## beta-Li3PO4
an optimally tuned hybrid (PBE-based) results
offset of the lowest direct gap above the band gap, calculated with the optimally tuned hybrid: 0.13 eV
tuned short-range Fock exchange fraction α: 38.3 %
⟨r²⟩ − ⟨r⟩² of the Wannier function used for tuning: 1.80 Å²

## Al(CO3)(OH) (P21)
HSE06 results
net magnetic moment μ: 0.00 μ_B/atom

## CrZnAl2 (I4/mmm)
r²SCAN results
net magnetic moment μ: 0.00 μ_B/atom

## YBiSe3 (Pna21)
r2SCAN+rVV10 results
ΔE_f: -1.27 eV per atom

## CaNi6Be6 (I4/mmm)
r²SCAN results
cell volume per atom: 10.5 Å3/atom

## WReB2 (I41md)
r²SCAN results
modulus of rigidity (G): 151 GPa
elastic modulus (E): 399 GPa

## CsCrBr3 (C2/m)
r2SCAN+rVV10 results
ΔE_f: -1.47 eV per atom

## NaLa(CO3)2 (Pmc21)
PBE results
computed minimum direct energy gap: 3.96 eV